Calculated properties

With r²SCAN with HSE06 band edges, we obtain for a film of Bi on ZnSe (110) (remark: this method failed a lab check: a barrier's change between two contacts on one III–V crystal; this method failed a lab check: a barrier's change between two nitrides or other such compounds on Si or Ge) an electron barrier of 0.62 eV and a hole barrier of 1.67 eV. Experimentally, Bi on ZnSe has a Schottky barrier for electrons of 1.14 eV (300 K, n-type, highest reported value).

Calculations on Ir(001) on LaAlO3(10−14) (rhombohedral perovskite structure) with r²SCAN+rVV10 with HSE06 band edges yield an electron barrier of 2.27 eV.

Calculations on a film of AuZn on Si (110) with r²SCAN with HSE06 band edges (remark: this method failed its lab check) yield an electron barrier of 0.66 eV and a hole barrier of 0.46 eV.

With r²SCAN with HSE06 band edges, we obtain for a film of W2B on AlSb (001) (remark: this method failed its lab check) an electron barrier of 0.83 eV and a hole barrier of 0.74 eV.

With r²SCAN+rVV10 with HSE06 band edges, we obtain for a Rh (111) coating on Sr2TiO4 (001) (K2NiF4 type) an electron barrier of 1.10 eV.

With r²SCAN with hybrid band edges, we obtain for amorphous Ga0.5La0.5O1.09N0.27 on 4H-SiC (remark: a learned potential made the glass; this method failed a lab check: barrier for electrons) an electron barrier of -0.02 eV.

With r²SCAN with HSE06 band edges, we obtain for a film of ZrW2 on GaN (10-10) (remark: this method failed its lab check) an electron barrier of 0.59 eV and a hole barrier of 2.56 eV.

Calculations on P63/mcm Hf5Al3N(10-10) on P-4m2 CdZnTe2(100) [zincblende (110)] with r²SCAN+rVV10 with HSE06 band edges (remark: this method failed a lab check: a barrier's change between two metals on one substrate) yield an electron barrier of 0.26 eV and a hole barrier of 1.27 eV.